bare Ru(0001) slab, reaction Ru(EtCp)2 → C14H17Ru* + H* (by C-H scission; Ru(EtCp)2 = bis(ethylcyclopentadienyl)ruthenium) at a full inhibitor layer of pentanenitrile (bound by BuCN → C5H8N* + ½ H2; 2.5 per nm²), 1.57 nm² surface unit cell
functional: r2SCAN+rVV10
remark: not checked against measurements
ΔEr for forming the adsorbed products from the non-interacting reactants: -0.37 eV

bare Mo(110), reaction [S]* + Mo(CO)6 → [S]Mo(CO)5* + CO at a full inhibitor layer of hexanethiol (bound by HexSH → C6H13* + S* + ½ H2; 2.6 per nm²), 1.54 nm² cell
functional: rev-vdW-DF2//r2SCAN+rVV10
remark: not checked against measurements
ΔEr for forming the adsorbed products from the non-interacting reactants: 0.51 eV